DFT results

[TM] RhPt8Al2 intermetallic in C2/m, #12, (001) slab, 17.7 Å film: DOS within ~0.2 eV of EF = 0.855 states/eV per atom